Calculated properties

CuAu-ordered In₀.₅Al₀.₅As in #115 was studied in r2SCAN+rVV10, where its density equals 4.80 g/cm³, its energy above competing phases equals 12 meV/atom and its cohesive energy equals 3.60 eV/atom. Within r2SCAN meta-GGA, MoCrNi₆ in #123 is found to have an energy of formation of -0.01 eV/atom. Y₂Ni₂O₅ in #11 was studied in r2SCAN+U, where its volume equals 12.4 Å³/atom. LiYS2 in I-42d was studied in r2SCAN meta-GGA, where its density equals 2.60 g/cm³ and its cohesive energy equals 4.79 eV/atom. BeZr₂O₅ in #14 was studied in r2SCAN meta-GGA, where its energy of formation equals -3.40 eV/atom. ZnSO₃·5H₂O in #1 was studied in r2SCAN+rVV10, where its shear modulus equals 18 GPa and its Young's modulus equals 47 GPa. Within r2SCAN meta-GGA, Ga5Ge2Bi in P21/c is found to have an energy of formation of 0.05 eV/atom. ScInSb₂ in #194 was studied in r2SCAN+rVV10, where its energy of formation equals -0.41 eV/atom. Within r2SCAN meta-GGA, Na₃TbHfO₅ in #14 (remark: 4f moments left out) is found to have a net moment of 0.00 μB/atom. Within r2SCAN meta-GGA, Zr₂Mn₅Sn₃ in #139 is found to have a density of 7.08 g/cm³, an energy above competing phases of 22 meV/atom, a cohesive energy of 3.99 eV/atom and a states at Fermi level of 0.46 per eV per atom. Within r2SCAN meta-GGA, RuIrO₃ in #1 is found to have a density of 10.28 g/cm³, an energy above competing phases of 75 meV/atom, a cohesive energy of 5.32 eV/atom and a states at Fermi level of 0.47 per eV per atom. CsNiO₂ in #122 was studied in HSE06 hybrid DFT, where its energy of formation equals -1.17 eV/atom.